DFT results

Task: estimate the PET-MAD-S 1.6 (machine-learned potential) result for PbSnSi4CGe5 [#146] (+2.4% (0001) biaxial strain).
Answer: strain energy E_s 11.23 meV per atom and average in-plane stress (σ_xx + σ_yy)/2 (tensile > 0) 3.365 GPa

Task: estimate the DFT (r2SCAN) result for Lu6O3N2 [#12] (-1.5% (100) biaxial strain) (remark: doubtful).
Answer: strain energy E_s 6.503 meV per atom

Task: estimate the SCAN result for ordered Si0.25Ge0.75 [#156] (-1.5% (0001) biaxial strain).
Answer: strain energy E_s 6.462 meV per atom and average in-plane stress (σ_xx + σ_yy)/2 (tensile > 0) -3.189 GPa

Task: estimate the DFT (PBEsol) result for Ag5F4I [#87] (+1.5% (001) biaxial strain).
Answer: strain energy E_s 2.703 meV per atom and average in-plane stress (σ_xx + σ_yy)/2 (tensile > 0) 1.769 GPa

Q: What does MACE-MPA-0 (machine-learned potential) give for 1T-PdSe2 [#164] (-2.4% axial strain in the [0001] direction)?
A: The strain energy E_s is 1.472 meV per atom and the uniaxial stress (tension positive) is -1.013 GPa.

Q: What does PET-MAD-S 1.6 (machine-learned potential) give for PbAlZn4Y4 [#83] (-1.6% (100) biaxial strain)?
A: The strain energy E_s is 4.519 meV per atom and the average in-plane stress (σ_xx + σ_yy)/2 (tensile > 0) is -2.136 GPa.

Task: estimate the SevenNet-0 (machine-learned potential) result for GaRh6Mo [#123] (-1.2% axial strain in the [100] direction).
Answer: strain energy E_s 1.090 meV per atom and uniaxial stress (tension positive) -2.054 GPa

Q: What does DFT (r2SCAN) give for ZrNbSi2Bi2 [P4mm] (-2.4% uniaxial strain along [001])?
A: The strain energy E_s is 5.041 meV per atom and the uniaxial stress (tension positive) is -3.351 GPa.

Task: estimate the DFT (r2SCAN) result for orthorhombic BaSi2 (+3.6% (100) biaxial strain) (remark: doubtful).
Answer: strain energy E_s 13.81 meV per atom

Q: What does PET-OMAD-S (machine-learned potential) give for D024 TiPt3 [P63/mmc] (+2% biaxial strain in the (0001) plane, other dimensions held)?
A: The strain energy E_s is 19.42 meV per atom and the average in-plane stress (σ_xx + σ_yy)/2 (tensile > 0) is 9.902 GPa.

Q: What does SevenNet-l3i5 (machine-learned potential) give for NiNbSi3 [#65] (-1.6% axial strain in the [001] direction)?
A: The strain energy E_s is 1.327 meV per atom and the uniaxial stress (tension positive) is -1.826 GPa.

Task: estimate the MACE-MPA-0 (machine-learned potential) result for ordered Cd0.5Zn0.5O [#156] (+1% axial strain in the [1-100] direction).
Answer: strain energy E_s 0.370 meV per atom and uniaxial stress (tension positive) 0.809 GPa

Task: estimate the CHGNet 0.3.0 (machine-learned potential) result for a sheet of HfZrS2Te2 (+0.5% uniaxial strain in its plane, at right angles to a shortest lattice vector).
Answer: strain energy E_s 0.060 meV per atom and uniaxial membrane stress (negative in compression) 0.098 N/m

Task: estimate the DFT (PBEsol) result for La2YCu3O6 [C2/m] (+3% biaxial strain in the (001) plane, other dimensions held).
Answer: strain energy E_s 20.69 meV per atom and average in-plane stress (σ_xx + σ_yy)/2 (tensile > 0) 6.455 GPa

Q: What does DFT (PBEsol) give for B-Ta2O5 [C2/c] (+2.25% uniaxial strain along [100], other dimensions held)?
A: The strain energy E_s is 4.948 meV per atom and the uniaxial stress (tension positive) is 6.601 GPa.

Q: What does DFT (PBEsol) give for GaY3O6 [#36] (+0.8% axial strain in the [100] direction)?
A: The strain energy E_s is 0.505 meV per atom and the uniaxial stress (tension positive) is 1.760 GPa.

Q: What does MACE-MPA-0 (machine-learned potential) give for VNb2Ta2C5 [#160] (-0.75% (0001) biaxial strain)?
A: The strain energy E_s is 2.286 meV per atom and the average in-plane stress (σ_xx + σ_yy)/2 (tensile > 0) is -4.512 GPa.

Q: What does DFT (r2SCAN) give for InSb (+1.6% (110) biaxial strain)?
A: The strain energy E_s is 4.596 meV per atom and the average in-plane stress (σ_xx + σ_yy)/2 (tensile > 0) is 1.309 GPa.

Q: What does DFT (PBEsol) give for Zn2Rh3Ba [#191] (under biaxial strain of -3.6% in the (0001) plane, other dimensions fixed)?
A: The strain energy E_s is 45.78 meV per atom and the average in-plane stress (σ_xx + σ_yy)/2 (tensile > 0) is -12.19 GPa.

Q: What does rev-vdW-DF2 give for LaFCl2 [#194] (-1.6% (0001) biaxial strain)?
A: The strain energy E_s is 6.190 meV per atom and the average in-plane stress (σ_xx + σ_yy)/2 (tensile > 0) is -2.631 GPa.

Task: estimate the SevenNet-l3i5 (machine-learned potential) result for VBaNaF6 [#149] (+0.5% (0001) biaxial strain).
Answer: strain energy E_s 0.148 meV per atom and average in-plane stress (σ_xx + σ_yy)/2 (tensile > 0) 0.279 GPa

Task: estimate the DFT (PBEsol) result for ordered AgCuAl0.5In0.5GaSe2Te2 [#5] (+2% (100) biaxial strain).
Answer: strain energy E_s 5.921 meV per atom and average in-plane stress (σ_xx + σ_yy)/2 (tensile > 0) 1.841 GPa

Task: estimate the DFT (PBEsol) result for Ga4Co5Fe [#123] (+1.6% (100) biaxial strain) (remark: doubtful).
Answer: strain energy E_s 3.851 meV per atom

Task: estimate the DFT (LDA) result for rutile MgF2 (+2% (110) biaxial strain).
Answer: strain energy E_s 7.048 meV per atom and average in-plane stress (σ_xx + σ_yy)/2 (tensile > 0) 4.935 GPa

Task: estimate the DFT (PBEsol) result for ordered Sn0.5Ge0.5Se [#12] (+2% axial strain in the [0001] direction).
Answer: strain energy E_s 1.956 meV per atom and uniaxial stress (tension positive) 1.356 GPa

Task: estimate the rev-vdW-DF2 result for InWOBr4 [#12] (-4.5% (100) biaxial strain) (remark: doubtful).
Answer: strain energy E_s 56.38 meV per atom

Task: estimate the GFN1-xTB (tight binding) result for beta-Sn [#141] (+1.2% axial strain in the [001] direction).
Answer: strain energy E_s 3.006 meV per atom and uniaxial stress (tension positive) 3.206 GPa

Task: estimate the PET-OMAD-S (machine-learned potential) result for Cu4In4Se7S [Imm2] (-2.4% uniaxial strain along [010]).
Answer: strain energy E_s 2.732 meV per atom and uniaxial stress (tension positive) -1.519 GPa

Task: estimate the DFT (PBEsol) result for SnMg2F6 [P-62m] (+1% uniaxial strain along [0001], other dimensions held).
Answer: strain energy E_s 0.132 meV per atom and uniaxial stress (tension positive) 1.032 GPa

Q: What does MACE-MPA-0+D3(BJ) (machine-learned potential) give for TiMoZrHfO8 [#16] (-0.8% axial strain in the [010] direction)?
A: The strain energy E_s is 0.651 meV per atom and the uniaxial stress (tension positive) is -2.437 GPa.

Task: estimate the rev-vdW-DF2 result for C6N4 [#14] (-0.8% (010) biaxial strain).
Answer: strain energy E_s 0.290 meV per atom and average in-plane stress (σ_xx + σ_yy)/2 (tensile > 0) -0.152 GPa

Task: estimate the HSE06+D3 result for thiourea (CH4N2S) [Pnma] (+2.4% uniaxial strain along [001], other dimensions held) (remark: doubtful: the cell may not be fully relaxed).
Answer: strain energy E_s -0.225 meV per atom and uniaxial stress (tension positive) 0.244 GPa